tetragonal SrGa3 (space group I41/amd, tetragonal) by r2SCAN+rVV10 → spin polarization P of the electric current (P < 0 for minority spin) 0.0 %, rms electron velocity at the Fermi level 6.45 10⁵ m/s, lowest plasma frequency ωp along any direction 1.36 eV, electron mean free path–resistivity product λρ_0 25.3 10⁻¹⁶ Ω m², resistivity times electron mean free path along the axis where the product is smallest 18.0 10⁻¹⁶ Ω m², resistivity scaling figure of merit ρ0 × λ (worst axis) 137.9 10⁻¹⁶ Ω m²
trigonal LiAgZnS2 (space group P3m1, trigonal) by DFT (r2SCAN) → volume 18 A^3/atom